Calculations on an O atom (bonded to 2 In and 2 Zn; 3.50 Å from the defect) at an O vacancy (charge +2; the missing O was bonded to 1 In, 1 Ga and 1 Zn; nearest metals Ga at 2.2 Å, In at 2.5 Å, Zn at 2.6 Å, In at 3.1 Å and Ga at 3.5 Å) in amorphous In-Ga-Zn oxide (In:Ga:Zn = 3:2:1) with r²SCAN (remark: not checked against measurements; a learned potential made the glass; without the cell's charged background, about 0.2 eV higher per unit of positive charge; with the core hole its sign may differ) yield an O 1s XPS binding energy shift (initial-state approximation) referenced to the mean of all O sites in the defect-free film of 0.45 eV and a ΔEB(O 1s, initial state) with respect to the same site in the defect-free cell of 0.01 eV.
With r²SCAN, we obtain for an O atom (bonded to 4 Ga; 2.84 Å from the defect) at an O vacancy (charge +2; the missing O was bonded to 3 Ga; nearest metals Ga at 1.7 Å, Ga at 2.4 Å, Ga at 2.7 Å, Ga at 2.9 Å and Ga at 3.2 Å) in amorphous gallium zinc oxide with an atomic Ga:Zn ratio of 5:1 (remark: not checked against measurements; a learned potential made the glass; without the cell's charged background, about 0.2 eV higher per unit of positive charge; with the core hole its sign may differ) an O 1s XPS binding energy shift (initial-state approximation) referenced to the mean of all O sites in the defect-free film of 0.40 eV and a ΔEB(O 1s, initial state) with respect to the same site in the defect-free cell of 0.44 eV.
Calculations on an O atom (bonded to 3 In and 1 Zn; 3.54 Å from the defect) at interstitial H (charge +1; as a hydroxyl; nearest metals In at 2.6 Å, In at 2.7 Å, In at 2.7 Å, Zn at 2.8 Å and In at 2.9 Å) in amorphous indium zinc oxide with an atomic In:Zn ratio of 2:1 with r²SCAN (remark: not checked against measurements; a learned potential made the glass; includes a lasting rearrangement of the glass; without the cell's charged background, about 0.2 eV higher per unit of positive charge; with the core hole its sign may differ) yield an O 1s XPS binding energy shift (initial-state approximation) referenced to the mean of all O sites in the defect-free film of 0.30 eV and a ΔEB(O 1s, initial state) with respect to the same site in the defect-free cell of 0.04 eV.
With r²SCAN, we obtain for an O atom (bonded to 2 Ga and 1 Zn; 3.11 Å from the defect) at interstitial H (charge -1; as a hydroxyl; nearest metals Ga at 2.4 Å, Ga at 2.5 Å, Ga at 2.6 Å, Ga at 2.8 Å and Zn at 3.0 Å) in amorphous Ga-Zn oxide (Ga:Zn = 2:1) (remark: not checked against measurements; a learned potential made the glass; metals trap two of the electrons; includes a lasting rearrangement of the glass; without the cell's charged background, about 0.2 eV higher per unit of positive charge; with the core hole its sign may differ) an O 1s XPS binding energy shift (initial-state approximation) referenced to the mean of all O sites in the defect-free film of -0.12 eV and a ΔEB(O 1s, initial state) with respect to the same site in the defect-free cell of 0.03 eV.
With r²SCAN, we obtain for an O atom (bonded to 2 Ga and 1 Zn; 3.48 Å from the defect) at interstitial H (charge -1; as a hydroxyl; nearest metals Zn at 2.4 Å, Zn at 2.5 Å, Ga at 2.6 Å, Ga at 2.7 Å and Zn at 2.7 Å) in amorphous gallium zinc oxide with an atomic Ga:Zn ratio of 1:1 (remark: not checked against measurements; a learned potential made the glass; metals trap two of the electrons; includes a lasting rearrangement of the glass; without the cell's charged background, about 0.2 eV higher per unit of positive charge; with the core hole its sign may differ) an O 1s XPS binding energy shift (initial-state approximation) referenced to the mean of all O sites in the defect-free film of 0.00 eV and a ΔEB(O 1s, initial state) with respect to the same site in the defect-free cell of -0.03 eV.
Calculations on an O atom (bonded to 1 Ga and 2 Zn; 2.85 Å from the defect) at an O vacancy holding two H (charge 0; as two H on metals; the missing O was bonded to 1 Ga and 3 Zn; nearest metals Ga at 1.6 Å, Zn at 2.1 Å, Zn at 2.2 Å, Zn at 3.0 Å and Zn at 3.5 Å) in amorphous gallium zinc oxide with an atomic Ga:Zn ratio of 1:5 with r²SCAN (remark: not checked against measurements; a learned potential made the glass; includes a lasting rearrangement of the glass; with the core hole its sign may differ) yield an O 1s XPS binding energy shift (initial-state approximation) referenced to the mean of all O sites in the defect-free film of -0.17 eV and a ΔEB(O 1s, initial state) with respect to the same site in the defect-free cell of 0.03 eV.